First-principles data

ordered Mg0.75Cd0.25Te [P-43m], tungsten incorporated on the cadmium sublattice (W_Cd), an ordered alloy; HSE06; 0–0 transition energy for hole capture starting from charge state 0 1.39 eV; relaxation energy for hole capture in charge state 0 0.30 eV; mean energy of the phonons coupled to hole capture by a centre of charge 0 25 meV; Huang–Rhys factor (lower bound) for hole capture in the 0 charge state 12.2; classical barrier ΔEb for non-radiative hole capture in the 0 charge state 0.98 eV; luminescence band maximum for radiative capture of a hole by the defect with charge 0 1.09 eV
zircon-type hafnium orthosilicate, silver incorporated on the hafnium sublattice (Ag_Hf); r²SCAN with HSE06 band edges; 0–0 transition energy for hole capture starting from charge state -3 4.03 eV; relaxation energy for hole capture in charge state -3 0.88 eV; mean energy of the phonons coupled to hole capture by a centre of charge -3 82 meV; Huang–Rhys factor (lower bound) for hole capture in the -3 charge state 10.8; classical barrier ΔEb for non-radiative hole capture in the -3 charge state 2.80 eV; emission FWHM at 300 K for hole capture in charge state -3 0.66 eV
3R-molybdenum disulphide, platinum incorporated on the molybdenum sublattice (Pt_Mo); HSE06; 0–0 transition energy for electron capture starting from charge state 0 0.76 eV; Franck–Condon shift for electron capture at charge 0 0.07 eV; luminescence peak if a centre of charge 0 captures an electron radiatively 0.70 eV; luminescence band width at 300 K for capture of an electron by the defect with charge 0 0.14 eV
ordered In0.25Al0.75As [P-43m], vanadium incorporated on the aluminum sublattice, an ordered alloy; DD-RSH-CAM (remark: this method missed its lab check on levels); 0–0 transition energy for hole capture starting from charge state -1 1.29 eV; relaxation energy for hole capture in charge state -1 0.22 eV; mean energy of the phonons coupled to hole capture by a centre of charge -1 27 meV; Huang–Rhys factor (lower bound) for hole capture in the -1 charge state 7.9; classical barrier ΔEb for non-radiative hole capture in the -1 charge state 1.33 eV; luminescence band maximum for radiative capture of a hole by the defect with charge -1 1.07 eV